First-principles data

OFR2 predicts that La5YSb6 (space group C2/m) has a density of states within about 0.4 eV of the Fermi level of 0.143 states/eV per atom.

PBEsol predicts that the (001) surface of Ba3AuAg3 (space group C2/m) (15.9 Å film) has a density of states within about 0.2 eV of the Fermi level of 0.598 states/eV per atom.

r²SCAN+rVV10 gives Co substituting for Ni in Sc3Ni2Ga (space group P4/mmm) (1 in 8) a substitution energy of 0.49 eV.

HSE06 predicts that monoclinic tantalum(V) oxide (space group #12) has a density of 5.809 g/cm³, a lattice constant b of 6.675 Å, a β of the conventional cell of 131.7 ° and a mean distance from Ta to its 5 nearest neighbours of 1.924 Å. As measured, Ta2O5 (orthorhombic) has a density of 8.02 g/cm³ (theoretical density).